PBEsol predicts that the point defect Cl_N in wurtzite aluminium nitride (neutral, Cl relaxed off the site) has an on-site force constant of Cl along the softest direction of 6.9 eV/Å², an intermediate principal value of the onsite force-constant tensor Φii of the chlorine atom of 6.9 eV/Å² and an on-site force constant of Cl along the stiffest direction of 23.5 eV/Å².